Computed values

| formula | system | functional | remark | result |
|---|---|---|---|---|
| amorphous TiO2 surface bearing 4.1 OH groups per nm² | reaction Mo(PhEt)2 → Mo(PhEt)* + PhEt (Mo(PhEt)2 = bis(ethylbenzene)molybdenum), 1.46 nm² supercell | HSE06-D3(BJ)//r²SCAN+rVV10 | not checked against measurements; one patch of a glass that a learned potential made | overall energy change of reaction from isolated reactants to isolated products -0.15 eV |
| CHCHCHCHC* dissociation to CCHCHCHC* and H* on NiSi(010) with mixed Ni/Si termination (indexed with b < a < c) | - | rev-vdW-DF2 | not checked against measurements; the surface itself rearranges | reaction energy with each species adsorbed separately 0.81 eV |